1. SnBeSeTe in P63mc: rVV10 bulk modulus K 29 GPa
2. ordered BeAs0.5P3.5 in P1: r2SCAN bulk modulus K 60 GPa
3. Ta2Co3Ru3 in Fmmm: HSE06 bulk modulus K 290 GPa
4. Zn2AlPN4 in I-4: PBEsol bulk modulus K 200 GPa
5. Sr3PbO4 in Pm-3m: SevenNet-0 (machine-learned potential) bulk modulus K 74 GPa
6. ordered BaHf0.5Ti0.5RhAs2 in C222: PET-OMAD-S (machine-learned potential) bulk modulus K 68 GPa
7. HfRhPdSn in F-43m: r2SCAN bulk modulus K 178 GPa
8. BaSrAuSb in F-43m: MACE-MPA-0 (machine-learned potential) bulk modulus K 27 GPa
9. CrAl2Ga2 in Fmmm: HISS bulk modulus K 108 GPa
10. LiInC in F-43m: PET-OMat-S+D3(BJ) (machine-learned potential) bulk modulus K 91 GPa
11. MoCu2 in R-3m: PBEsol bulk modulus K 191 GPa
12. CaCuBiTe3 in P2_1/m: PBEsol bulk modulus K 37 GPa
13. SrMgPtGe2 in I-4m2: HSE06 bulk modulus K 79 GPa
14. ordered BaZn1.5Cd0.5O3 in C2: PBEsol bulk modulus K 114 GPa
15. Ru2SiP in P4/mmm: PET-MAD-S 1.6 (machine-learned potential) bulk modulus K 249 GPa
16. ordered TlCd0.5Zn0.5F3 in P4/mmm: optB88-vdW bulk modulus K 79 GPa